V_N–H complex near the Al2O3/GaN(0001) interface, 1.5 Å inside GaN from interface 1, Al2O3/GaN on the (0001) Ga face | r²SCAN (remark: one site in one model; a metastable level in HSE06; includes a wider rearrangement of the stack; its depth differs with its charge; the same calculation in HSE06 missed its lab check) | +1/0 CTL relative to the GaN VBM 1.10 eV
O interstitial defect near the Al2SiO5–GaN(0001) interface, 4.6 Å deep in amorphous Al2SiO5, from the N-face GaN(000-1) interface (no. 2), bonded to 2 Al and 1 O (charge 0) or to 2 Al (charge -2) | HSE (remark: one site in one model; includes a wider rearrangement of the stack; the defect moves or rebonds away from this site; its depth differs with its charge; this method missed its lab check) | 0/-2 CTL relative to the GaN VBM 1.23 eV | trap level (0/-2) below EC of GaN 1.98 eV | (0/-2) charge transition level above the VBM of amorphous Al2SiO5 2.11 eV | E_CBM(a-Al2SiO5) − ε(0/-2) 3.60 eV
interstitial H near the interface of SiO2 on GaN(1-100), 4.6 Å into the amorphous SiO2 from interface 1, bonded to 1 O at charge +1, bonded to 1 Si at charge -1 | HISS (remark: one site in one model; a metastable level in HSE06; its depth differs with its charge; the same calculation in HSE06 missed its lab check) | 0/-1 CTL relative to the GaN VBM 3.24 eV
N vacancy close to the Si3N4/GaN interface for the two polar orientations of GaN, 1.8 Å inside the a-Si3N4 layer, measured from interface 2 with the N-face (000-1) of GaN, site bonded to 3 Si atoms | r²SCAN (remark: one site in one model; the glass itself may hold the carrier; the same calculation in HSE06 missed its lab check) | +3/+2 CTL relative to the GaN VBM 0.42 eV
O interstitial defect near the HfO2–GaN(0001) interface, 3.5 Å deep in amorphous HfO2, from the Ga-face GaN(0001) interface (no. 1), bonded to 3 Hf and 1 O (charge 0) or to 4 Hf (charge -2) | HISS (remark: one site in one model; includes a wider rearrangement of the stack; not converged with the cell's size; the same calculation in HSE06 missed its lab check) | 0/-2 CTL relative to the GaN VBM 0.89 eV